DFT results

crystal  space group  case  expt.  theory  result
Zr7NbC8  Fm-3m  (100) surface  -  r2SCAN  surface energy per unit area 1.66 J m-2
CuMgInTe3  I-42d  -  -  r2SCAN+rVV10  elastic shear modulus 18 GPa; Young's modulus E 47 GPa
Ca2CuGe  P21/m  -  -  r2SCAN  E_f -0.46 eV atom⁻¹
La4CoCu3  Pm  -  -  r2SCAN+rVV10  magnetization M 0.00 Bohr magnetons per atom
BaGeO3 (barium germanate)  P21/c  (001) slab  -  r2SCAN  electron affinity at the semilocal level 2.35 eV; semilocal ionisation potential IP = E_vac − E_V 6.51 eV
Sc3Ni6Ge2  Im-3m  -  -  r2SCAN  incompressibility 138 GPa
PrIr2Zn4  I4/mmm  -  -  r2SCAN  mass density 11.60 g/cm3; formation energy with respect to competing phases 116 meV per atom; Fermi-level density of states 0.57 per eV per atom
SiSe2 (silicon diselenide)  P21/c  -  SiSe2 (phase not stated): formation enthalpy -177.6 kJ/mol (single crystal, 298.15 K, fluorine combustion calorimetry)  rev-vdW-DF2  E_f -0.39 eV atom⁻¹